Calculated properties

- aqueous species WF3(OH)2(H2O)⁻, octahedral coordination, spin triplet: B3LYP-D4/C-PCM with no outer waters (remark: a species may have a lower form) O-H bond length of the most positive H 0.974 Å, zero-point energy 148.8 kJ/mol, coordination number of W 6
- [Au(C2HO4)(H2O)3]²⁺ complex in water, square planar, singlet, ligand bound by 1 carboxyl O, protonated at carboxyl O; ligand, in any protonation state: oxalate: B3LYP-D4/C-PCM with no outer waters O-H bond length of the most positive H 0.981 Å, zero-point energy 307.8 kJ/mol, coordination number of Au 4
- [V(C6H5O7)(H2O)3]⁰(aq), octahedral, triplet, ligand bound by 1 alcohol O and 2 carboxyl O, protonated at carboxyl O; ligand, in any protonation state: citrate: B3LYP-D4/C-PCM with no outer waters O-H bond length of the most positive H 0.972 Å, zero-point energy 506.5 kJ/mol, coordination number of V 6
- [Sc(C2HO4)(H2O)5]²⁺ complex in water, distorted pentagonal bipyramidal, singlet, ligand bound by 2 carboxyl O, protonated at carboxyl O; ligand, in any protonation state: oxalate: B3LYP-D4/C-PCM with no outer waters O-H bond length of the most positive H 0.982 Å, zero-point energy 421.9 kJ/mol, coordination number of Sc 7